DFT results

At the RPBE//rev-vdW-DF2 level, Ir(acac)2(ad) → Ir(CH3C(O)CC(CH3)O)(acac)(ad) + H(ad) on the (111) face of iridium (acac: acetylacetonate) shows an activation barrier from the adsorbed reactant of 1.08 eV.

At the harmonic transition-state theory on rev-vdW-DF2 level, the reaction Ti(NH)Cl2* → TiCl2* + NH* on N/Ti-terminated TiN(100) (remark: this method missed its lab check on barriers; the barrier may be too low, as DFT didn't follow the whole path) shows a log10 of the forward rate constant in s⁻¹ (200 °C) of -15.2, a log10 of the forward rate constant in s⁻¹ (300 °C) of -10.4, a log10 of the forward rate constant in s⁻¹ (400 °C) of -7.0 and a log10 of the backward rate constant in s⁻¹ (300 °C, per site at unit coverages) of 6.4.